Calculated properties

A Hf$_{Zr}$ center (13-fold site) in Co$_2$Zr$_3$Si$_4$ [No. 12] (site fraction 1/9) was studied in r2SCAN meta-GGA, where its energy of substitution equals 0.12 eV.